Simulation summary

| formula | space group | method | computed energy gap [eV] | experiment |
|---|---|---|---|---|
| Ra2MgTeO6 | R-3m, No. 166 | DFT-HSE06 | 4.50 | - |
| Cs2C7N10 | P1, No. 1 | DFT-HSE06 | 3.35 | - |
| Hg2O | P-1 | DFT-HSE06 | 0.52 | - |
| rock salt CuBr | - | r²SCAN+D4 | 0.61 | CuBr (cubic, F-43m): band gap 2.94 eV (293 K) |
| Sr3La2Al2O9 | I4/mmm, No. 139 | DFT-HSE06 | 4.28 | - |
| KBS2 | Immm, No. 71 | DFT-HSE06 | 3.05 | - |
| LaIrO3 | Pnma, No. 62 | DFT-HSE06 | 2.30 | - |
| ordered Rb0.5Na0.5GaH2 | P21/m, No. 11 | DFT-HSE06 | 1.71 | - |
| Cs3LaCl6 | Fm-3m, No. 225 | r²SCAN0 | 7.10 | - |
| LaRuAsH | P4/nmm, No. 129 | DFT-r2SCAN | 0.00 | - |
| BaMg2Ge2 | I4/mmm | DFT-PBE | 0.00 | - |
| Mg2Ru5Sn3 | P63/mmc, No. 194 | DFT-r2SCAN | 0.00 | - |
| ScCo2Al | Fm-3m, No. 225 | DFT-r2SCAN | 0.00 | - |
| ZrOsTe | F-43m, No. 216 | DFT-HSE06 | 0.81 | - |
| Li4FeCr3O8 | P-4m2, No. 115 | PBE+U | 2.07 | - |
| Pb(OH)2 | Fdd2 | DFT-HSE06 | 4.67 | - |
| RbMn3CrO8 | P-3m1, No. 164 | DFT-HSE06 | 2.93 | - |
| Ni2H | P-3m1, No. 164 | DFT-r2SCAN | 0.00 | - |
| Ba3BiO3Br3 | R3m, No. 160 | HSEsol | 5.28 | - |
| YSF | P63/mmc, No. 194 | r²SCAN+D3 | 2.97 | - |
| NaPS3 | Cc, No. 9 | DFT-HSE06 | 3.50 | - |
| Sr2Sc2S5 | Cmcm, No. 63 | DFT-HSE06 | 2.17 | - |
| K3Au3Sb2 | R-3m | DFT-HSE06 | 1.39 | - |
| BaNb2(CN)8 | P422 | DFT-PBEsol | 0.00 | - |